DFT results

ZrNi5Ag2 (I4/mmm)
functional: MACE-MPA-0 (machine-learned potential)
bulk elastic modulus: 148 GPa

LiIn7 (Fm-3m)
functional: SevenNet-l3i5 (machine-learned potential)
bulk elastic modulus: 32 GPa

Nb2MoGe2 (P4/mbm)
functional: PBEsol
bulk elastic modulus: 202 GPa

NbCu2CoAl2 (Pmma), on the lattice of NbRu2CoAl2
functional: PBEsol
bulk elastic modulus: 139 GPa

Ta6FeP2 (P-62m)
functional: MACE-MPA-0 (machine-learned potential)
bulk elastic modulus: 235 GPa

GeSn6C (Amm2)
functional: PET-MAD-S 1.6 (machine-learned potential)
bulk elastic modulus: 50 GPa

Ca8Cu (Fm-3m)
functional: PET-OMat-S (machine-learned potential)
bulk elastic modulus: 18 GPa

Sr2Bi2Se7 (Imma)
functional: SevenNet-0 (machine-learned potential)
bulk elastic modulus: 36 GPa

NaCa4Ta3O12 (Im-3m)
functional: PBEsol
bulk elastic modulus: 147 GPa

MgRh2CoC (P4/mmm)
functional: SevenNet-l3i5 (machine-learned potential)
bulk elastic modulus: 210 GPa

Hf2ZnC (Cmcm)
functional: PET-OMAD-S (machine-learned potential)
bulk elastic modulus: 137 GPa

Rh7Cd (Fm-3m)
functional: PBEsol
bulk elastic modulus: 258 GPa

LaHfPO6 (P312), fixed LaHfSbO6 cell
functional: r2SCAN
bulk elastic modulus: 86 GPa

AgCuCl6 (P312)
functional: PET-MAD-S 1.6 (machine-learned potential)
bulk elastic modulus: 38 GPa

Na2SrSe2 (P-3m1)
functional: MACE-MPA-0+D3(BJ) (machine-learned potential)
bulk elastic modulus: 36 GPa

MnFe14Si (Cmmm)
functional: PET-OMat-S (machine-learned potential)
bulk elastic modulus: 148 GPa

Pd5GaP (P4/mmm)
functional: r2SCAN
bulk elastic modulus: 181 GPa

Mo3Pd (Pm-3n)
functional: SevenNet-0 (machine-learned potential)
bulk elastic modulus: 257 GPa

TaW4MoN6 (P-6m2)
functional: PET-MAD-S 1.6 (machine-learned potential)
bulk elastic modulus: 312 GPa

Pd3Cu2 (R-3m)
functional: r2SCAN
bulk elastic modulus: 175 GPa

Cd3STe2 (P3m1)
functional: PBEsol
bulk elastic modulus: 46 GPa

NbCu2 (I4/mmm), fixed MoCu2 cell
functional: HSE06
bulk elastic modulus: 201 GPa

InGaSb2 (P3m1)
functional: vdW-DF2
bulk elastic modulus: 30 GPa

Nb2Ni (Fmmm)
functional: PET-OMat-S (machine-learned potential)
bulk elastic modulus: 176 GPa